When ZnI adsorbed on the Cu (111) facet is calculated with RPBE//rev-vdW-DF2 (remark: the same calculation in rev-vdW-DF2 missed its lab check; an adsorbate has partly split; some starts fell apart, so it may be short-lived), the formation energy, ΔE$_{form}$, using solid Zn, HI gas and H$_2$ gas as references is -1.10 eV.
We ran PBEsol ΔSCF on r2SCAN+rVV10 geometries on a C atom (bonded to H and 2 C, and to Ta of the surface) of intact adsorbed pyridine on bare Ta(110) slab (coverage 0.81 per nm²) (remark: its lab check passed, but had no case like this) and found that its E$_B$(C 1s) (E$_F$ = 0, calibrated to one experimental line) is 284.63 eV.
When an In atom (bonded to 6 O; 2.42 Å from the defect) at an O vacancy with one H 4.2 Å away (charge -1; as H on metal; the missing O was bonded to 1 In and 2 Ga; the metals nearest to the vacant site are Zn at 1.7 Å, In at 1.8 Å, In at 2.3 Å, In at 2.4 Å and Ga at 3.5 Å) in amorphous InGaZnO_x (In/Ga/Zn molar ratio 4/1/1) is calculated with DFT (r2SCAN) (remark: such values missed their lab check, which had only other elements; a learned potential made the glass; metals trap two of the electrons, and in HSE06 such forms are almost never as stable as charge +1), the ¹¹⁵In quadrupolar coupling constant C_Q is 122 MHz and the asymmetry parameter η of the electric field gradient tensor is 0.56.
When vanadium substituting for Al in sapphire (alumina) (in its lowest form at each charge) is calculated with DFT (r2SCAN) (remark: not checked against measurements), the E(0/-1) - E$_{VBM}$ is 4.36 eV, the pressure coefficient of the energy separation from the VBM up to the (0/-1) level is 17 meV/GPa and the ∂(E$_{CBM}$ − ε(0/-1))/∂P is 33 meV/GPa.
When the mono-THF adduct NbCl$_5$(thf) dissociating in the gas phase to NbCl$_5$ and free tetrahydrofuran (thf: tetrahydrofuran) is calculated with ωB97M-V//ωB97X-D3(BJ) (remark: not checked against measurements), the bond dissociation energy at 0 K is 1.01 eV.
When the reaction O-H* + WF6 → O-WF5* + HF (first ligand exchange) on hydroxylated hexagonal La2O3(0001), with 10.0 OH per nm² (1.20 nm² cell) is calculated with RPBE//r2SCAN+rVV10 (remark: r2SCAN+rVV10 missed its lab check on barriers; a higher saddle may lie on the way; a more strongly bound state lies off this path; other bonds change too), the activation energy from the adsorbed state is 1.19 eV.
We ran DFT (r2SCAN) on HfO$_2$ (polar orthorhombic Pca2₁) doped with La on 12.5% of the cation sublattice and charge-balanced by vacancies on 3.12% of O sites (clamped to the polar phase's (111) plane at 0% biaxial strain, in its own lowest orientation, one quasi-random Hf28La4O62 cell) (remark: not checked against measurements) and found that its shortest pseudocubic lattice parameter is 5.119 Å, its middle pseudocubic lattice parameter is 5.157 Å and its longest pseudocubic lattice parameter is 5.277 Å.
When a surface F atom (bonded to Si of the adsorbate; accepting an H bond from N; 0.7 Å above the adsorbate-free surface's top heavy atom) beside reacted SiMe3Cl (split into C3H9FSi (with F from the slab, with no bond to the surface) and Cl (on Ga)) on GaN(10-10), with one F on each top Ga and one H on each top N (coverage 1.01 per nm²) is calculated with r2SCAN+rVV10 (remark: other products may be lower), the d(F–Si_ads) is 1.64 Å and the hydrogen-bond distance to the H of the donor N–H group is 2.12 Å.